Calculated properties

rev-vdW-DF2 gives HCO adsorbed on Rh(111) precovered with 2.5 Me-amd per nm² (1.57 nm² cell, Me-amd: N,N'-dimethylacetamidinate) a closest C(ads)–Rh(surf) contact of 2.07 angstrom, a closest O(ads)–Rh(surf) contact of 2.11 angstrom, a d(C–H) in the adsorbate of 1.11 angstrom and a d(C–O) in the adsorbate of 1.30 angstrom.